First-principles data

A neutral Si vacancy (site 1 of 2) in Ge3Si2 in I-4m2 (30-atom cell, Ge-rich) was studied in LDA (remark: doubtful: it includes the strain energy of another functional's geometry), where its formation energy equals 2.8 eV.
A neutral Ti vacancy (13-fold site) in HfTi3N in Pmn21 (30-atom cell, from the pure elements) was studied in PBEsol, where its formation energy equals 3.0 eV.
The neutral niobium vacancy (V_Nb) in NbO3Sr in R-3c, No. 167 (40-atom simulation cell, with respect to the elemental phases) was studied in optB88-vdW (remark: doubtful: it includes the strain energy of another functional's geometry), where its formation energy equals 2.1 eV.
A neutral Lu vacancy (4-fold site) in Lu5Ga3O in Fmmm (36-atom cell, from the pure elements) was studied in PBEsol, where its formation energy equals 2.4 eV.
The neutral rhodium vacancy (V_Rh) (site 3 of 3) in CuRh4Sb3Sr2 in P-4m2, No. 115 (30-atom simulation cell, with respect to the elemental phases) was studied in r2SCAN+SOC (remark: doubtful: it includes the strain energy of another functional's geometry), where its formation energy equals 0.6 eV.
The neutral rhodium vacancy (V_Rh) in Rh3SnSr2 in R-3m, No. 166 (24-atom simulation cell, with respect to the elemental phases) was studied in PBEsol, where its formation energy equals 1.1 eV.
Within MACE-MPA-0 (machine-learned potential), a neutral Zr vacancy in ZrGe in Cmcm (24-atom cell, Zr-rich) is found to have a formation energy of 2.8 eV.
Within r2SCAN-L, the neutral barium vacancy (V_Ba) (site 2 of 2) in Ba3NiO9Ru2 in P-3m1, No. 164 (30-atom simulation cell, with respect to the elemental phases) (remark: not the ground state; doubtful: it includes the strain energy of another functional's geometry) is found to have a formation energy of 7.9 eV.